Computed values

With HSE06-D3(BJ)//r2SCAN+rVV10, we obtain for the etch step *Zr + *OH + HCl(g) → *Zr-Cl + H2O(g) (HCl turning OH into H2O) on hydroxylated monoclinic ZrO2(001), with 7.5 bridging OH per nm² (1.07 nm² supercell) (remark: not checked against measurements) an adsorption energy of the pre-reaction complex (negative if exothermic) of -0.41 eV, a reaction energy from separated reactants to separated products of 0.08 eV, a ΔE<sub>rxn</sub> (separated reactants → separated products, best site found) of -0.11 eV and a ΔE<sub>rxn</sub> from isolated reactants to adsorbed products (before desorption) of -0.99 eV.
With PBE0-D3(BJ)//ωB97X-D3(BJ), we obtain for the gas-phase DEA channel SnCl<sub>4</sub>(py) + e⁻ → Cl⁻ + SnCl<sub>3</sub>(py) (py: pyridine) (remark: not checked against measurements) a reaction threshold energy from thermochemistry at 0 K of -0.23 eV.